{"formula": "double perovskite Cs2NaScF6", "xc": "NEVPT2", "⁴A2→⁴T2 transition energy of Cr³⁺ [eV]": 1.96, "E(⁴T_1(F)) of Cr³⁺ [eV]": 2.97}